With r²SCAN, we obtain for SrPdCu4 in P-6m2 (-1.5% biaxial strain in the (0001) plane) a cell volume per atom of 16.0 Å3/atom.
With r²SCAN, we obtain for MgIrSn$_2$ in Cmcm a cell volume per atom of 20.4 Å3/atom.
With r²SCAN, we obtain for Tl$_3$SeO$_4$F in I4/mcm (under uniaxial strain of +1.2% in the [001] direction) a cell volume per atom of 18.8 Å3/atom.
With PBEsol, we obtain for Ti$_4$Ru$_3$Cu in Pmmm a cell volume per atom of 14.1 Å3/atom.
With PET-OMat-S (machine-learned potential), we obtain for MnRu$_3$ in Pmmn a cell volume per atom of 13.1 Å3/atom.
Calculations on RePd$_6$Au$_2$ in C2/m with PBEsol yield a cell volume per atom of 14.9 Å3/atom.
Calculations on Ag$_2$Sb$_2$MnS$_6$ in C2/m with MACE-MPA-0 (machine-learned potential) yield a cell volume per atom of 21.8 Å3/atom.
Calculations on HfNiSi$_3$ in P2/m ((100) plane strained biaxially by +0.8%) with PBEsol yield a cell volume per atom of 14.7 Å3/atom.
With r²SCAN, we obtain for NiIn$_5$ in Pmma a cell volume per atom of 22.3 Å3/atom.
Calculations on ZrS$_2$I$_2$ in P$\bar{1}$ ((001) plane strained biaxially by +1.5%) with r2SCAN+D3(BJ) yield a cell volume per atom of 31.6 Å3/atom.
With EAM (force field), we obtain for Ag$_2$PdAl$_3$ in P3m1 (remark: doubtful: it relaxed to a cell whose proportions differ from the given one's by over 8%) a cell volume per atom of 16.5 Å3/atom.
Calculations on NbVO$_5$ in P4/nmm with r²SCAN yield a cell volume per atom of 13.4 Å3/atom.